Simulation summary

Crystal  Symmetry  Theory  Result
Tl4USe4  C2/m, No. 12  r2SCAN+rVV10  nearest neighbours (U–Se) 2.80 Å; nearest neighbours (Tl–Se) 3.00 Å
WNiB  Pnma  DFT-r2SCAN  nearest neighbours (Ni–B) 2.10 Å; nearest neighbours (W–B) 2.37 Å
MgHf3  I4/mmm, No. 139  DFT-r2SCAN  nearest neighbours (Hf–Hf) 3.10 Å; nearest neighbours (Mg–Hf) 3.10 Å
Mg2PdCuGa4  Amm2  DFT-r2SCAN  nearest neighbours (Cu–Ga) 2.50 Å; nearest neighbours (Pd–Ga) 2.56 Å; nearest neighbours (Mg–Cu) 2.66 Å; nearest neighbours (Mg–Pd) 2.68 Å